B2GP-PLYP-D3(BJ)//ωB97X-D3(BJ) run on gas-phase bond fission of Sc(SiH3)Cl2 yielding Sc(SiH3)Cl + Cl (remark: not checked against measurements) finished: energy required to break the bond at T = 0 K = 5.32 eV
ωB97M-V//ωB97X-D3(BJ) run on gas-phase dissociation Zr(SiMe3)Cl3 → Zr(SiMe3)Cl2 + Cl (remark: not checked against measurements) finished: energy required to break the bond at T = 0 K = 5.25 eV
ωB97M-V//ωB97X-D3(BJ) run on gas-phase dissociation InMe(hfac) → InMe + hfac, hfac: hexafluoroacetylacetonato (remark: not checked against measurements) finished: energy required to break the bond at T = 0 K = 2.70 eV
CCSD(T)//ωB97X-D3(BJ) run on the gas-phase dissociation VH2 → VH + H (remark: not checked against measurements) finished: energy required to break the bond at T = 0 K = 2.54 eV
PBE0-D3(BJ)//ωB97X-D3(BJ) run on the gas-phase dissociation SnMe3(OSiMe3) → SnMe2(OSiMe3) + CH3 (remark: not checked against measurements) finished: energy required to break the bond at T = 0 K = 2.87 eV
B2GP-PLYP-D3(BJ)//ωB97X-D3(BJ) run on gas-phase bond fission of CFI3 yielding CI3 + F (remark: not checked against measurements) finished: energy required to break the bond at T = 0 K = 4.12 eV
r²SCAN-D4//ωB97X-D3(BJ) run on gas-phase dissociation AlMe2(NEtMe) → AlMe(NEtMe) + CH3 (remark: not checked against measurements) finished: energy required to break the bond at T = 0 K = 3.28 eV
CCSD(T)//ωB97X-D3(BJ) run on gas-phase dissociation BMe2(NSi2H6) → BMe(NSi2H6) + CH3 (remark: not checked against measurements) finished: energy required to break the bond at T = 0 K = 4.32 eV